First-principles data

formula, space group, functional, result, observed
Pt2InSb, P-6m2, PBEsol, electrical resistivity of a square nanowire 8 nm wide at 300 K (with SOC) 17.4 μΩ·cm, -
Ge2Ru2Sr, #139, r²SCAN, ⟨ε2^inter⟩ (λ = 800–2500 nm) 26.9; average 700–1350 nm optical absorption per particle volume for a small spherical nanoparticle in water 8.0 μm² per μm³; average 400–700 nm optical absorption per particle volume for a small spherical nanoparticle in water 15.6 μm² per μm³, -
CMg2N4Sn, #164, HSE06, theoretical Eg 4.0 eV, -
indium(I) iodide, #63, HSE06+D3, heat of formation -0.5 eV atom⁻¹, formation enthalpy -116.3 kJ/mol (298 K)